- Y$_{6}$Ge$_{3}$Se$_{2}$Te (No. 12), point defect V$_\text{Y}$ (q = 0) (next to 3 Ge, 2 Se and 1 Te), 36-atom supercell: DFT (LDA) density of states N(E) averaged over approximately E$_{F}$ ± 0.4 eV 0.376 states/eV per atom
- Zn$_{8}$Sc$_{3}$Y (No. 156): TASK density of states N(E) averaged over approximately E$_{F}$ ± 0.4 eV 0.569 states/eV per atom
- Ti$_{4}$SrO$_{8}$ (No. 166), point defect Mn$_\text{Ti}$ (site 1 of 2), 1/8 substitution: DFT-PBEsol density of states N(E) averaged over approximately E$_{F}$ ± 0.4 eV 0.467 states/eV per atom, spin polarization near the Fermi level 20.23 %, net spin magnetic moment per cell 5.612 μ_B, maximum atom-resolved spin moment 3.950 μ_B
- Al$_{2}$PtCo$_{2}$Mo$_{3}$ (No. 6), point defect Al$_\text{Pt}$ (q = 0), 32-atom supercell: HLE17 density of states N(E) averaged over approximately E$_{F}$ ± 0.4 eV 0.795 states/eV per atom, spin polarization near the Fermi level -20.55 %, net spin magnetic moment per cell 12.83 μ_B, maximum atom-resolved spin moment 1.445 μ_B
- PtSnSe$_{4}$ (No. 164), point defect Sb$_\text{Se}$ (site 4 of 4), 1/24 substitution: HISS density of states N(E) averaged over approximately E$_{F}$ ± 0.4 eV 0.173 states/eV per atom
- Pt6Ni5Si (C2/m): SCAN+rVV10 (remark: doubtful) density of states N(E) averaged over approximately E$_{F}$ ± 0.4 eV 0.528 states/eV per atom
- Ti2Nb2C3 (P-1), neutral Nb-on-Ti antisite, 28-atom cell: SOGGA11 density of states N(E) averaged over approximately E$_{F}$ ± 0.4 eV 0.398 states/eV per atom
- Pd$_{4}$ScLa$_{2}$Si$_{3}$ (No. 115), point defect V$_\text{La}$ (q = 0), 30-atom supercell: DFT-HSE06 density of states N(E) averaged over approximately E$_{F}$ ± 0.4 eV 0.454 states/eV per atom
- MoTi$_{7}$C$_{4}$ (No. 160), point defect V$_\text{Ti}$ (q = 0) (site 2 of 3), 24-atom supercell: r2SCAN+SOC density of states N(E) averaged over approximately E$_{F}$ ± 0.4 eV 0.532 states/eV per atom
- α′-Ag3In (Pm-3m), Ni substituting for Ag, 4.17% Ni: HSEsol (remark: doubtful) density of states N(E) averaged over approximately E$_{F}$ ± 0.4 eV 0.275 states/eV per atom
- NiCo$_{3}$La$_{2}$Si$_{4}$ (No. 115), point defect Ni$_\text{Co}$ (q = 0) (site 1 of 3), 30-atom supercell: DFT-HSE06 density of states N(E) averaged over approximately E$_{F}$ ± 0.4 eV 0.372 states/eV per atom, spin polarization near the Fermi level 7.51 %, net spin magnetic moment per cell 12.48 μ_B, maximum atom-resolved spin moment 1.664 μ_B
- Ga$_{2}$Ag$_{3}$Sr (No. 191), point defect Pb$_\text{Ga}$, 1/12 substitution: DFT-PBEsol density of states N(E) averaged over approximately E$_{F}$ ± 0.4 eV 0.452 states/eV per atom